According to HSE06, argon at an interstitial site in sellaite (magnesium fluoride) (remark: this charge state isn't settled) has a nearest-neighbour Ar–F distance, charge state 0 of 2.38 Å.